orthorhombic RhCr₂GaO₆ (Pna2₁, orthorhombic)
functional: HSE06
theoretical smallest direct band-gap energy E_g,dir: 3.47 eV
D_calc: 6.02 g/cc
energy relative to competing phases: 51 meV per atom